{"compound": "AlB2-type ScB2", "method": "DFT-PBEsol", "resistivity times mean free path, ρλ (in the basal plane) [10⁻¹⁶ Ω m²]": 9.102, "resistivity times mean free path, ρλ (along c) [10⁻¹⁶ Ω m²]": 11.04}
{"compound": "Hf2CB", "space_group": "R-3m, No. 166", "system": "on the lattice of Hf2CN", "method": "DFT-r2SCAN", "resistivity times mean free path, ρλ (in the basal plane) [10⁻¹⁶ Ω m²]": 8.118, "resistivity times mean free path, ρλ (along c) [10⁻¹⁶ Ω m²]": 10.47}
{"compound": "PdAuGaSb", "space_group": "P3m1", "system": "on the lattice of PdAuSnSb", "method": "DFT-PBEsol", "resistivity times mean free path, ρλ (in the basal plane) [10⁻¹⁶ Ω m²]": 11.47, "resistivity times mean free path, ρλ (along c) [10⁻¹⁶ Ω m²]": 14.06}
{"compound": "SrSi2", "space_group": "P6/mmm", "system": "on the lattice of SrGa2", "method": "DFT-r2SCAN", "resistivity times mean free path, ρλ (in the basal plane) [10⁻¹⁶ Ω m²]": 9.193, "resistivity times mean free path, ρλ (along c) [10⁻¹⁶ Ω m²]": 35.71}
{"compound": "AgCu2Sb", "space_group": "P-6m2, No. 187", "method": "DFT-PBEsol", "resistivity times mean free path, ρλ (in the basal plane) [10⁻¹⁶ Ω m²]": 8.211, "resistivity times mean free path, ρλ (along c) [10⁻¹⁶ Ω m²]": 7.417}
{"compound": "hcp Y", "space_group": "P63/mmc, No. 194", "method": "DFT-r2SCAN", "resistivity times mean free path, ρλ (in the basal plane) [10⁻¹⁶ Ω m²]": 16.44, "resistivity times mean free path, ρλ (along c) [10⁻¹⁶ Ω m²]": 6.363}
{"compound": "δ-HfN", "system": "+3% biaxial strain in the (001) plane", "method": "DFT-PBE", "resistivity times mean free path, ρλ (in the basal plane) [10⁻¹⁶ Ω m²]": 7.106, "resistivity times mean free path, ρλ (along c) [10⁻¹⁶ Ω m²]": 6.481, "energy relative to the unstrained cell [meV/atom]": 37.02, "mean in-plane stress, positive in tension [GPa]": 16.09}
{"compound": "W2Ta", "space_group": "I4/mmm, No. 139", "method": "DFT-r2SCAN", "resistivity times mean free path, ρλ (in the basal plane) [10⁻¹⁶ Ω m²]": 9.594, "resistivity times mean free path, ρλ (along c) [10⁻¹⁶ Ω m²]": 11.60}
{"compound": "Ta2Ag", "space_group": "P-3m1, No. 164", "system": "on the lattice of Mo2Ag", "method": "DFT-r2SCAN", "resistivity times mean free path, ρλ (in the basal plane) [10⁻¹⁶ Ω m²]": 10.16, "resistivity times mean free path, ρλ (along c) [10⁻¹⁶ Ω m²]": 4.661}
{"compound": "D022 TiAl3", "system": "-0.8% uniaxial strain along [001]", "method": "DFT-r2SCAN", "resistivity times mean free path, ρλ (in the basal plane) [10⁻¹⁶ Ω m²]": 13.91, "resistivity times mean free path, ρλ (along c) [10⁻¹⁶ Ω m²]": 14.97, "energy relative to the unstrained cell [meV/atom]": 0.726, "uniaxial stress, positive in tension [GPa]": -1.843}
{"compound": "In", "space_group": "I4/mmm", "system": "at 2 GPa", "method": "DFT-r2SCAN", "remark": "doubtful: it relaxed to a cell whose proportions differ from the given one's by over 8%", "resistivity times mean free path, ρλ (in the basal plane) [10⁻¹⁶ Ω m²]": 7.553, "resistivity times mean free path, ρλ (along c) [10⁻¹⁶ Ω m²]": 6.438}
{"compound": "Hf2CuAl", "space_group": "I4/mmm", "system": "on the lattice of Ti2CuAl", "method": "DFT-r2SCAN", "resistivity times mean free path, ρλ (in the basal plane) [10⁻¹⁶ Ω m²]": 6.018, "resistivity times mean free path, ρλ (along c) [10⁻¹⁶ Ω m²]": 12.05}
{"compound": "fcc Ir", "system": "-1.5% biaxial strain in the (001) plane", "method": "optB86b-vdW", "resistivity times mean free path, ρλ (in the basal plane) [10⁻¹⁶ Ω m²]": 3.751, "resistivity times mean free path, ρλ (along c) [10⁻¹⁶ Ω m²]": 3.477, "energy relative to the unstrained cell [meV/atom]": 14.33, "mean in-plane stress, positive in tension [GPa]": -10.81}
{"compound": "Ta3MoC2", "space_group": "P3m1", "method": "DFT-PBEsol", "resistivity times mean free path, ρλ (in the basal plane) [10⁻¹⁶ Ω m²]": 17.56, "resistivity times mean free path, ρλ (along c) [10⁻¹⁶ Ω m²]": 15.73, "Poisson's ratio (Hill average)": 0.273, "longitudinal speed of sound in a polycrystal [km/s]": 5.829, "transverse speed of sound in a polycrystal [km/s]": 3.259, "elastic Debye temperature [K]": 456.3}
{"compound": "Ti2Ag", "space_group": "I4/mmm, No. 139", "method": "DFT-PBE", "resistivity times mean free path, ρλ (in the basal plane) [10⁻¹⁶ Ω m²]": 16.81, "resistivity times mean free path, ρλ (along c) [10⁻¹⁶ Ω m²]": 10.17}
{"compound": "IrAl2", "space_group": "P4/mmm, No. 123", "method": "DFT-r2SCAN", "resistivity times mean free path, ρλ (in the basal plane) [10⁻¹⁶ Ω m²]": 10.67, "resistivity times mean free path, ρλ (along c) [10⁻¹⁶ Ω m²]": 15.92}
{"compound": "breithauptite (NiSb)", "space_group": "P63/mmc, No. 194", "system": "+3% uniaxial strain along [0001], other dimensions held", "method": "DFT-PBEsol", "resistivity times mean free path, ρλ (in the basal plane) [10⁻¹⁶ Ω m²]": 9.445, "resistivity times mean free path, ρλ (along c) [10⁻¹⁶ Ω m²]": 10.16, "energy relative to the unstrained cell [meV/atom]": 8.784, "uniaxial stress, positive in tension [GPa]": 5.519}
{"compound": "Ti", "space_group": "P6/mmm, No. 191", "system": "at 12 GPa", "method": "DFT-PBEsol", "resistivity times mean free path, ρλ (in the basal plane) [10⁻¹⁶ Ω m²]": 10.94, "resistivity times mean free path, ρλ (along c) [10⁻¹⁶ Ω m²]": 11.93}
{"compound": "tetragonal LaC2", "space_group": "I4/mmm", "method": "DFT-PBEsol", "resistivity times mean free path, ρλ (in the basal plane) [10⁻¹⁶ Ω m²]": 13.96, "resistivity times mean free path, ρλ (along c) [10⁻¹⁶ Ω m²]": 9.712}
{"compound": "NiRuAl", "space_group": "P3m1", "system": "on the lattice of NiCuAl", "method": "DFT-PBEsol", "resistivity times mean free path, ρλ (in the basal plane) [10⁻¹⁶ Ω m²]": 12.80, "resistivity times mean free path, ρλ (along c) [10⁻¹⁶ Ω m²]": 10.85}
{"compound": "ZrNbN2", "space_group": "P-6m2, No. 187", "method": "DFT-r2SCAN", "resistivity times mean free path, ρλ (in the basal plane) [10⁻¹⁶ Ω m²]": 19.22, "resistivity times mean free path, ρλ (along c) [10⁻¹⁶ Ω m²]": 8.425}
{"compound": "Ba2N", "space_group": "R-3m, No. 166", "system": "-2.4% biaxial strain in the (0001) plane", "method": "DFT-r2SCAN", "resistivity times mean free path, ρλ (in the basal plane) [10⁻¹⁶ Ω m²]": 24.17, "resistivity times mean free path, ρλ (along c) [10⁻¹⁶ Ω m²]": 139.8, "energy relative to the unstrained cell [meV/atom]": 8.742, "mean in-plane stress, positive in tension [GPa]": -1.616}
{"compound": "gamma-TiCu", "space_group": "P4/nmm", "system": "at 3 GPa", "method": "DFT-PBEsol", "resistivity times mean free path, ρλ (in the basal plane) [10⁻¹⁶ Ω m²]": 9.285, "resistivity times mean free path, ρλ (along c) [10⁻¹⁶ Ω m²]": 13.62}
{"compound": "δ′-NbN", "space_group": "P63/mmc, No. 194", "method": "DFT-r2SCAN", "resistivity times mean free path, ρλ (in the basal plane) [10⁻¹⁶ Ω m²]": 28.88, "resistivity times mean free path, ρλ (along c) [10⁻¹⁶ Ω m²]": 19.95}
{"compound": "rock-salt YSe", "space_group": "Fm-3m", "system": "+1% biaxial strain in the (001) plane", "method": "DFT-PBEsol", "resistivity times mean free path, ρλ (in the basal plane) [10⁻¹⁶ Ω m²]": 10.68, "resistivity times mean free path, ρλ (along c) [10⁻¹⁶ Ω m²]": 10.37, "energy relative to the unstrained cell [meV/atom]": 3.408, "mean in-plane stress, positive in tension [GPa]": 2.253}
{"compound": "Hf2TaC2N", "space_group": "P3m1, No. 156", "method": "DFT-r2SCAN", "resistivity times mean free path, ρλ (in the basal plane) [10⁻¹⁶ Ω m²]": 11.65, "resistivity times mean free path, ρλ (along c) [10⁻¹⁶ Ω m²]": 19.19, "Poisson's ratio (Hill average)": 0.222, "longitudinal speed of sound in a polycrystal [km/s]": 6.251, "transverse speed of sound in a polycrystal [km/s]": 3.735, "elastic Debye temperature [K]": 540.9}
{"compound": "ordered Hf0.5Zr0.5N", "space_group": "R3m, No. 160", "method": "DFT-r2SCAN", "resistivity times mean free path, ρλ (in the basal plane) [10⁻¹⁶ Ω m²]": 12.65, "resistivity times mean free path, ρλ (along c) [10⁻¹⁶ Ω m²]": 12.93}
{"compound": "white tin (Sn)", "method": "DFT-PBEsol", "resistivity times mean free path, ρλ (in the basal plane) [10⁻¹⁶ Ω m²]": 7.773, "resistivity times mean free path, ρλ (along c) [10⁻¹⁶ Ω m²]": 9.261}
{"compound": "Os", "space_group": "P63/mmc", "system": "-1.6% biaxial strain in the (0001) plane", "method": "DFT-PBEsol", "resistivity times mean free path, ρλ (in the basal plane) [10⁻¹⁶ Ω m²]": 6.127, "resistivity times mean free path, ρλ (along c) [10⁻¹⁶ Ω m²]": 4.218, "energy relative to the unstrained cell [meV/atom]": 22.56, "mean in-plane stress, positive in tension [GPa]": -16.96}
{"compound": "fcc Cu", "system": "+3% uniaxial strain along [111], other dimensions held", "method": "PBE+D3", "resistivity times mean free path, ρλ (in the basal plane) [10⁻¹⁶ Ω m²]": 6.664, "resistivity times mean free path, ρλ (along c) [10⁻¹⁶ Ω m²]": 6.727, "energy relative to the unstrained cell [meV/atom]": 7.603, "uniaxial stress, positive in tension [GPa]": 7.086}
{"compound": "fluorite-type LuH2", "space_group": "Fm-3m, No. 225", "system": "+0.75% biaxial strain in the (001) plane", "method": "DFT-r2SCAN", "resistivity times mean free path, ρλ (in the basal plane) [10⁻¹⁶ Ω m²]": 13.93, "resistivity times mean free path, ρλ (along c) [10⁻¹⁶ Ω m²]": 14.11, "energy relative to the unstrained cell [meV/atom]": 0.641, "mean in-plane stress, positive in tension [GPa]": 1.270}
{"compound": "alpha-Sc", "method": "DFT-PBEsol", "resistivity times mean free path, ρλ (in the basal plane) [10⁻¹⁶ Ω m²]": 13.60, "resistivity times mean free path, ρλ (along c) [10⁻¹⁶ Ω m²]": 5.106, "Poisson's ratio (Hill average)": 0.249, "longitudinal speed of sound in a polycrystal [km/s]": 5.719, "transverse speed of sound in a polycrystal [km/s]": 3.307, "elastic Debye temperature [K]": 380.7, "measured": "Poisson's ratio = 0.279 (hcp, α, 298 K), longitudinal speed of sound = 5.57 km/s, transverse speed of sound = 3.07 km/s, Debye temperature = 360 K (low-temperature value)"}